Simulation summary

HSE12 gives a nitrogen-for-oxygen substitution (site 4 of 4) in SrGa2B2O7 (Cmcm, #63) (with 7.14% nitrogen) a theoretical gap between the highest occupied and lowest unoccupied levels of 2.988 eV, a net spin magnetisation per cell of 1 Bohr magnetons and a maximum local spin moment of 0.495 Bohr magnetons.
vdW-DF3-opt1 gives CdZn3S2Te2 (Cm) a theoretical gap between the highest occupied and lowest unoccupied levels of 0.000 eV.
PBEsol predicts that InAlPSb (P3m1) has a theoretical gap between the highest occupied and lowest unoccupied levels of 0.000 eV.
AM05 gives a neutral gallium monovacancy (next to 4 P) in Ga4NP2As (Pmm2, #25) (32-site supercell) a theoretical gap between the highest occupied and lowest unoccupied levels of 0.000 eV.